r2SCAN on HSE06 geometries gives a Ge_Al-La_Al pair in alpha-Al₂O₃ (charge 0, spin 1/2, about C1 symmetry, nucleus: O with 3 Al at 1.84 to 1.98 Å, 1 Ge at 2.15 Å and 1 La at 2.82 Å, 2.15 Å from the atom with the most spin) (remark: this charge is never the stable one) an eQV_zz/h at the ¹⁷O nucleus of 1.70 MHz and a spin-up minus spin-down electron count in the atom's Voronoi cell of 0.140 electrons.
r2SCAN on HSE06 geometries predicts that a Lu_Hf-Vac_O pair in monoclinic HfO₂ (space group P2₁/c) (charge 0, spin 1/2, on the O site with 3 Hf at a mean 2.08 Å, about C1 symmetry, nucleus: O with 3 Hf at 2.05 to 2.11 Å, 2.11 Å from the atom with the most spin) (remark: the sign means little, as η is near 1) has an eQV_zz/h at the ¹⁷O nucleus of 1.17 MHz.
r2SCAN on HSE06 geometries gives Hf on Ga's site next to Li on Ga's site in beta-Ga2O3 (space group C2/m) (charge +1, spin 1, on the Ga site with 4 O at a mean 1.84 Å and the Ga site with 6 O at a mean 2.00 Å, about C1 symmetry, nucleus: O with 1 Li at 1.94 Å and 2 Ga at 2.01 to 2.02 Å, with the most spin) an eQV_zz/h at the ¹⁷O nucleus of -13.4 MHz and a spin-up minus spin-down electron count in the atom's Voronoi cell of 0.856 electrons.
r2SCAN on HSE06 geometries gives the Os_Ti defect in rutile TiO₂ (charge +1, spin 3/2, about D2h symmetry, nucleus: O with 1 Os at 1.96 Å and 2 Ti at 1.99 to 2.00 Å, 1.96 Å from the atom with the most spin, mean of 2 alike) an eQV_zz/h at the ¹⁷O nucleus of -3.77 MHz and a spin-up minus spin-down electron count in the atom's Voronoi cell of 0.104 electrons.
r2SCAN on HSE06 geometries predicts that a Ge_Zr-Hf_Zr pair in baddeleyite (ZrO₂) (charge -1, spin 1/2, about C1 symmetry, nucleus: O with 1 Ge at 1.84 Å, 1 Zr at 2.07 Å and 1 Hf at 2.15 Å, 1.84 Å from the atom with the most spin) (remark: this charge is never the stable one) has an eQV_zz/h at the ¹⁷O nucleus of -3.69 MHz and a spin-up minus spin-down electron count in the atom's Voronoi cell of 0.076 electrons.
r2SCAN on HSE06 geometries predicts that a Si_Hf-Oᵢ pair in ordered Hf₀.₅Zr₀.₅O₂ (space group Pc) (polar orthorhombic phase, Hf and Zr in alternate (001) planes, charge -1, spin 1/2, about C1 symmetry, nucleus: O with 1 Si at 1.76 Å, 1 Hf at 2.18 Å and 1 Zr at 2.37 Å, 2.49 Å from the atom with the most spin) (remark: this charge is never the stable one) has an eQV_zz/h at the ¹⁷O nucleus of -3.93 MHz and a spin-up minus spin-down electron count in the atom's Voronoi cell of 0.043 electrons.